DFT results

Task: estimate the HSE06 on r2SCAN geometries result for an O atom (bonded to 1 In, 1 Ga and 2 Zn; 2.91 Å from the defect) at an O vacancy holding one H (charge +1; as H on metal; the missing O was bonded to 1 In, 1 Ga and 2 Zn; nearest metals Zn at 1.8 Å, In at 2.2 Å, Zn at 2.3 Å, Zn at 3.0 Å and Ga at 3.1 Å) in amorphous InGaZnO₄ quenched at 3 K/ps (remark: such values missed their lab check; a learned potential made the glass).
Answer: C_Q(¹⁷O) -1.61 MHz